First-principles data

| compound | system | theory | shortest distance from the central antimony atom to a ligand hydrogen atom [angstrom] | longest Sb–H distance from the central atom to a ligand [angstrom] | distance between the antimony and oxygen atoms [angstrom] | bond angle ∠(H–Sb–H) [°] | smallest ∠(H–Sb–O) [°] | widest angle at antimony between Sb–H and Sb–O bonds [°] |
|---|---|---|---|---|---|---|---|---|
| gaseous SbH2(OSiMe3)⁻ | doublet, anion of: dihydrido(trimethylsiloxo)antimony | ωB97X-D3(BJ) | 1.712 | 1.797 | 2.329 | 86 | 83 | 140 |